Crystal & System & Theory & Remark & Result \\
\hline
CH$_{3}$N* → CH$_{2}$N* + H* on Pt(111) & - & harmonic transition-state theory on r2SCAN+rVV10//rev-vdW-DF2 & the same calculation in rev-vdW-DF2 missed its lab check on barriers & log10 of the forward rate constant in s⁻¹ at 200 °C 3.0; log10 of the forward rate constant in s⁻¹ at 300 °C 4.8; log10 of the forward rate constant in s⁻¹ at 400 °C 6.0; log10 of the backward rate constant in site⁻¹ s⁻¹ at 300 °C and unit coverages 4.0 \\
*HCOOH → *CHOH + *O on CH$_{3}$*-precovered Ru(0001), 5.9 CH$_{3}$* nm⁻² & slab area 1.02 × 10⁻¹⁴ cm² per cell & harmonic transition-state theory on r2SCAN+rVV10//rev-vdW-DF2 & the same calculation in rev-vdW-DF2 missed its lab check on clean surfaces' barriers & log10 of the forward rate constant in s⁻¹ at 200 °C 2.6; log10 of the forward rate constant in s⁻¹ at 300 °C 4.2; log10 of the forward rate constant in s⁻¹ at 400 °C 5.4 \\
reaction Cu(P(CH3)3)(acac)* → Cu(CH3C(O)CHC(CH2)O)(P(CH3)3)* + H* on Al/Cu-terminated θ-CuAl2(101) & acac: acetylacetonate & harmonic transition-state theory on RPBE//rev-vdW-DF2 & only an estimate, as no saddle converged & log10 of the forward rate constant in s⁻¹ at 200 °C 2.6; log10 of the forward rate constant in s⁻¹ at 300 °C 4.3; log10 of the forward rate constant in s⁻¹ at 400 °C 5.5; log10 of the backward rate constant in site⁻¹ s⁻¹ at 300 °C and unit coverages 6.3; common logarithm of the reaction probability per molecule striking the surface from the gas at 300 °C -7.2 \\
H loss from adsorbed BH$_{3}$ to give BH$_{2}$* and H* on Mo(110) after preadsorption of 2.3 C5H5 per nm² & slab area 1.75 × 10⁻¹⁴ cm² per cell & harmonic transition-state theory on optB88-vdW//rev-vdW-DF2 & the same calculation in rev-vdW-DF2 missed its lab check on clean surfaces' barriers; the barrier may be too high, as the path starts above the reactants' lowest state & log10 of the forward rate constant in s⁻¹ at 200 °C 8.2; log10 of the forward rate constant in s⁻¹ at 300 °C 9.1; log10 of the forward rate constant in s⁻¹ at 400 °C 9.8; log10 of the backward rate constant in site⁻¹ s⁻¹ at 300 °C and unit coverages 7.7 \\